DFT results

formula, space group, functional, density [g/cm³], energy above competing phases [meV/atom], experiment
Mn5O8, R-3, r²SCAN+U, 4.83, 24, "Mn5O8 (monoclinic, C2/m): density = 4.85 g/cm³ (293 K)"